## V_O–F complex near the interface of SiO2 with Si(001), model 2, 0.8 Å into the Si from interface 1
HISS results
remark: one site in one model; the passivant doesn't stay bonded at the defect; not checked against measurements
energy gain on capture of a free F atom (positive if bound) without change of the charge state 0: 3.88 eV

## C on Si's site with added F near the interface of nitrided SiO2 on the polar faces of 4H-SiC, 3.2 Å into the 4H-SiC from interface 1, the Si face, (0001), of 4H-SiC against nitrided SiO2
HSE06 hybrid DFT results
remark: one site in one model; not checked against measurements
energy gain on capture of a free F atom (positive if bound) without change of the charge state 0: 1.62 eV
energy gain on capture of a free F atom (positive if bound) without change of the charge state -1: 1.91 eV
energy cost of removing the bound F as a free atom with E_F at mid-gap of 4H-SiC: 1.62 eV
energy gain on capture of a neutral F atom from vacuum (Fermi level at the 4H-SiC conduction-band minimum, positive if exothermic): 1.91 eV